| Crystal | Symmetry | Method | CIELAB lightness L* | CIE 1976 a* coordinate | CIE b* | Chroma in the CIE L*a*b* colour space |
|---|---|---|---|---|---|---|
| Ag$_{9}$GaZn$_{2}$ | P4/mmm | r2SCAN meta-GGA | 94 | 0.00 | 3 | 3 |
| Ba$_{2}$Ga$_{3}$Zn$_{6}$ | P$\bar{6}$2m | r2SCAN meta-GGA | 80 | 2 | 7 | 8 |
| AlY$_{5}$Zn$_{4}$ | P4/mmm | r2SCAN meta-GGA | 77 | 1 | 0.00 | 1 |
| Pt$_{2}$Rh$_{6}$Ta | C2/m | r2SCAN meta-GGA | 87 | 1 | 2 | 2 |
| Sc4Co3Pd | P4/mmm | r2SCAN meta-GGA | 72 | 1 | -6 | 6 |
| Au7Zn2 | P-3m1 | r2SCAN meta-GGA | 89 | 3 | 21 | 21 |
| BiSn$_{3}$Te$_{4}$Y$_{8}$ | R$\bar{3}$m | r2SCAN+rVV10 | 68 | 0.00 | 4 | 4 |
| Ca$_{2}$Ir$_{3}$Sn | R$\bar{3}$m | r2SCAN meta-GGA | 86 | 0.00 | 10 | 10 |
| Ag$_{2}$S$_{6}$TeV$_{3}$ | Amm2 | r2SCAN meta-GGA | 70 | 1 | 5 | 6 |
| Zr2As3Se | P4mm | r2SCAN meta-GGA | 78 | -3 | 2 | 4 |
| Al$_{4}$PdRh$_{3}$ | P4/mmm | r2SCAN meta-GGA | 75 | 2 | 10 | 10 |
| La6IrGe2 | P-62m | r2SCAN meta-GGA | 76 | 3 | 2 | 4 |
| Al$_{20}$CeCr$_{2}$ | Fd$\bar{3}$m | r2SCAN meta-GGA | 86 | 0.00 | 5 | 5 |
| AuInMnPd | F$\bar{4}$3m | r2SCAN meta-GGA | 76 | 23 | 20 | 30 |
| TiBi | P4/nmm | r2SCAN+rVV10 | 74 | 3 | 2 | 4 |
| Pt4GeSi | P4/mmm | r2SCAN meta-GGA | 82 | 0.00 | 7 | 7 |
| AlAu$_{4}$Ca$_{2}$Ga$_{3}$ | P$\bar{4}$m2 | r2SCAN meta-GGA | 86 | -6 | 1 | 6 |
| AuCuSn$_{2}$Sr | I$\bar{4}$m2 | r2SCAN meta-GGA | 74 | -3 | -7 | 7 |
| RhBi2 | C2/m | r2SCAN+rVV10 | 80 | 1 | 3 | 3 |
| CMgPdRh$_{2}$ | P4/mmm | r2SCAN meta-GGA | 80 | 0.00 | 9 | 9 |
| Ba6Mg5Ag | Cmmm | r2SCAN meta-GGA | 76 | -6 | -2 | 6 |
| Ru2CrGa | Fm-3m | r2SCAN meta-GGA | 82 | -1 | -2 | 2 |
| Sc2CoCu | P4/mmm | r2SCAN meta-GGA | 72 | -3 | 3 | 4 |
| W2RuB2 | Immm | r2SCAN meta-GGA | 82 | -1 | 2 | 2 |